DFT results

orthorhombic Ni5Ge in Cmme, (110)-oriented surface, 8.1 Å film by BEEF-vdW -> net magnetic moment μ 0.21 μB/atom
cubic Ni4TiZr3Ge4 in P-43m by r2SCAN meta-GGA -> orientationally averaged effective hole mass (harmonic average) 0.598 m_e, arithmetic mean of the Voigt and Reuss shear moduli 88.80 GPa, Hill Young's modulus E_H 222.7 GPa, ΔE_mix vs. F-43m TiNiGe and F-43m ZrNiGe 14.35 meV per atom, ν_H 0.254, longitudinal sound velocity v_l (polycrystalline) 6.118 km s⁻¹